Computed values

With r2SCAN+rVV10, we obtain for MoF6 adsorbed on Al<sub>2</sub>O<sub>3</sub> (amorphous, bare surface) (cell footprint 1.11 nm²) (remark: one patch of a glass that a learned potential made; the adsorbed molecule has a nearly broken bond) a shortest distance from the molecule's F to the surface's Al of 1.73 Å, a shortest distance from the molecule's Mo to the surface's O of 1.90 Å, an elongation of the molecule's most stretched Mo-F bond on adsorption of 22 % and a net Bader charge of the adsorbed molecule of -0.51 e.